| crystal | space group | measured | method | remark | result |
|---|---|---|---|---|---|
| hexagonal Al1 C2 Zr4 | P6_3/mmc, #194 | - | r²SCAN | - | modulus of elasticity in shear 77 GPa; Young's modulus of elasticity 192 GPa |
| cubic ordered Mg0.25Hg0.75S | P-43m, #215 | - | HSEsol | - | theoretical smallest direct band-gap energy Eg,dir 1.28 eV; mass density 6.43 g/cc; E_hull (compound itself excluded from the hull) 20 meV per atom |
| tetragonal Ni1 Sb2 Y1 | P4/nmm, #129 | - | r²SCAN+U | - | average volume per atom 22 Å^3/atom |
| cubic Nd2 O3 | Ia-3, #206 | - | HSE06 | 4f moments left out | net magnetic moment μ 0.0 Bohr magnetons per atom |
| tetragonal B2 Rh5 Tc1 Y2 | I4/mmm, #139 | - | r²SCAN | - | net magnetic moment μ 0.2 Bohr magnetons per atom |
| 4H-Si | P6_3/mmc, #194 | Si (Fd-3m): density = 2.3296 g/cm³ (near STP), cohesive energy = 4.63 eV per atom (experimental) | r²SCAN | - | mass density 2.31 g/cc; E_hull (compound itself excluded from the hull) 4 meV per atom; atomisation energy per atom 4.66 eV atom⁻¹ |
| cubic K1 Sc1 Te2 | Fd-3m, #227 | - | r²SCAN+rVV10 | - | average volume per atom 32 Å^3/atom |
| hexagonal Ca6 Mn1 N5 | P6_3/mcm, #193 | - | r²SCAN (on a learned potential's structures, which DFT didn't relax again where its forces were small, with any size correction from that potential's own relaxations) | - | diffusion barrier of calcium vacancies along the easiest route 0.88 eV |